Calculated properties

Within optB88-vdW//rev-vdW-DF2, CHC on Co/Si-terminated CoSi(100) with 16.2 preadsorbed Si atoms per nm² (surface cell area 1.17 nm²) (remark: the same calculation in rev-vdW-DF2 missed its lab check on clean surfaces; the surface itself rearranges; the layer rearranges into a lower form than its reference; the layer is metastable) is found to have a formation energy with CH4(g) and H2(g) as reference states of 2.13 eV and a change in adsorption energy relative to the clean surface (positive = weaker binding) of -1.09 eV. Within DD-PBE0, the H2O/2OH defect from one additional water molecule in amorphous In-Ga-Zn-O (cation composition 2:3:1) (Fermi level at the conduction band minimum, against water vapour) (remark: a learned potential made the glass; not checked against measurements, and a related check on crystals missed; without dispersion) is found to have a standard deviation over sites beside voids of the formation energy (charge 0, as two hydroxyls) of 0.44 eV and a standard deviation over sites beside voids of the formation energy (charge 0, as a whole molecule) of 0.19 eV. Within HSE06 hybrid DFT, a P interstitial defect (P_i) in t-HfO2 (remark: this charge state isn't settled) is found to have a nearest-neighbor P-O distance (charge state +5) of 1.65 angstrom, a nearest-neighbor P-O distance (charge state -1) of 1.69 angstrom and a nearest-neighbor P-O distance (charge state -2) of 1.69 angstrom. Within r2SCAN+rVV10, the reaction N-H* + RuO4 → N-RuO3(OH)* on β-Si3N4(0001) functionalized with Si-H (6.0 nm⁻²) and NH (6.0 nm⁻²) (1.50 nm² supercell) (remark: this method missed its lab check on barriers) is found to have an apparent barrier (transition state vs. separated reactants) of 1.15 eV. anatase TiO2 co-doped with 1 Al and 1 P on Ti sites per 16 formula units (lowest-energy config. found, stress = 0, SG P1, ideal anatase axes, a ≤ b, single domain, const. strain, T = 0 K) was studied in r2SCAN+rVV10 with PBEsol's Born charges and ε∞ (remark: this method missed its lab check; the cell is polar, so this may be a frozen ferroelectric's response), where its large-signal permittivity along b over ±1 MV/cm equals 43.4, its change in b-axis polarization from 0 to 1 MV/cm, for the stiffer sign of the field equals 3.74 μC cm⁻², its energy storage density at 1 MV/cm along b, in the stiffer direction equals 1.86 J/cm³, its change in polarization on applying 1 MV/cm along the softer of the ±b directions equals 3.78 μC cm⁻² and its ESD at 1 MV/cm along b (softer bias polarity) equals 1.88 J/cm³. The reaction Zr* + 4 F* + H(Me2amd)(g) → Zr vacancy + ZrF3(Me2amd)(g) + HF(g) (Me2amd = N,N'-dimethylacetamidinate) at a top Zr atom (originally bonded to 6 F) on β-ZrF4(100) (1.54 nm² cell) was studied in rev-vdW-DF2//r2SCAN+rVV10 (remark: r2SCAN+rVV10 missed its lab check on which materials etch), where its overall reaction energy, normalized per atom removed equals 2.90 eV. Al(CH3CH(CH2)CH3)3/CoAl(110) (Al/Co-terminated) was studied in detailed balance with unit sticking on rev-vdW-DF2 (remark: this method missed its lab check on binding energies; some starts fell apart, so it may be short-lived), where its log10 of the desorption rate constant in s⁻¹ at 200 °C equals -0.7, its log10 of the desorption rate constant in s⁻¹ at 300 °C equals 2.8 and its log10 of the desorption rate constant in s⁻¹ at 400 °C equals 5.2. Li on Ga's site in ZnInGaO4 (R3m) (ordered model, charge -2, no free-carrier scattering, averaged over directions) was studied in r2SCAN + T-matrix and Boltzmann transport (remark: this method missed its lab check on dopants that give free carriers; the defect's scattering is probably a little low; the real, disordered material conducts heat much less well), where its defect density threshold for 10% suppression of κ_ph at T = 300 K equals 5.7e+19 cm⁻³. the elementary step H2* + F* → HF* + H* on IrAl(110) with mixed Al/Ir termination was studied in optB88-vdW//rev-vdW-DF2 (remark: the same calculation in rev-vdW-DF2 missed its lab check; only an estimate, as no saddle converged), where its activation energy relative to the separately adsorbed reactants equals 0.17 eV. the gas-phase reaction AsH2(NHtBu) → AsH2(NH2) + Me2C=CH2 was studied in PBE0-D3(BJ), where its absolute wavenumber of the transition state's imaginary normal mode equals 1181 1/cm, its interatomic distance between carbon and hydrogen in the transition state, for the bond that breaks equals 1.699 angstrom, its interatomic distance between nitrogen and carbon in the transition state, for the bond that breaks equals 1.615 angstrom and its TS N-H bond distance (bond being made) equals 1.140 angstrom. one Fe atom on suspended single-layer 1H-MoSe2 with two vertically aligned Se vacancies, one per face (at the relaxed adatom position) was studied in r2SCAN+rVV10, where its net Bader charge of Fe equals 0.34 e, its Hirshfeld atomic spin moment, Fe equals 3.02 Bohr magnetons, its total spin moment M_tot equals 2 Bohr magnetons and its r_min(Fe–Mo) equals 2.46 angstrom. Within detailed balance with unit sticking on rev-vdW-DF2, NO on Al-terminated Al3Ti(110) (remark: this method missed its lab check on binding energies) is found to have a log10 of the desorption rate constant in s⁻¹ at 200 °C of -15.2, a log10 of the desorption rate constant in s⁻¹ at 300 °C of -9.6 and a log10 of the desorption rate constant in s⁻¹ at 400 °C of -5.6. Within DFT (PBEsol), Co_3 on the α-cristobalite SiO2(101) surface, surface F concentration 4.9 nm⁻² (lowest-lying isomer found, unreacted with the support) (remark: the same calculation in r2SCAN+rVV10 missed its lab check; rests on an intact structure that is metastable against reacting with the surface; the flat form isn't level) is found to have an energy gain per atom on clustering of isolated adatoms (positive if clustering is favourable) of 2.34 eV, a detachment energy of one atom to an isolated adatom of 3.40 eV, an E/atom above the bulk metal of 3.31 eV and a mean adsorption energy per atom relative to free atoms (positive = exothermic) of 2.51 eV. An O atom (of a hydroxyl; neighbours In at 2.26 Å (which has 6 O), In at 2.28 Å (5 O), In at 2.33 Å (6 O); H at 0.980 Å; 0.98 Å from the defect) at interstitial H (charge +1; as a hydroxyl; nearest metals In at 2.7 Å, In at 2.7 Å, Ga at 2.8 Å, In at 2.8 Å and In at 2.9 Å) in amorphous indium gallium oxide with an atomic In:Ga ratio of 1:1 was studied in r2SCAN ΔSCF (remark: a learned potential made the glass; includes a lasting rearrangement of the glass; without the cell's charged background, about 0.2 eV higher per unit of positive charge), where its ΔE_B(O 1s) with respect to the pristine-film O average equals 1.39 eV. C on O's site next to a vacancy of O in HfZrO4 (Pc) (an ordered alloy, in its lowest form at each charge) was studied in HSE06 hybrid DFT (remark: not checked against measurements), where its algebraically smallest eigenvalue of P_ij, the elastic dipole tensor, in the -2 charge state with E_F at the valence-band edge (positive if the crystal expands) equals 3.6 eV, its P_2 (principal elastic dipole components ordered P_1 ≤ P_2 ≤ P_3, positive = expansive), q = -2, E_F = E_VBM equals 7.3 eV and its maximum principal elastic dipole, charge -2, E_F − E_VBM = 0 (positive for expansion) equals 13.9 eV. Ir (fcc) sigma-9 (221)[1-10] symmetric tilt boundary containing Th (one segregated atom for every 0.89 nm² of boundary) was studied in RPBE (remark: only its sign in r2SCAN was checked against measurements), where its effect of solute on work of separation, per solute atom, Rice-Wang (positive = cohesion-enhancing, negative = embrittling), without solute rearrangement to other surface sites equals -1.67 eV.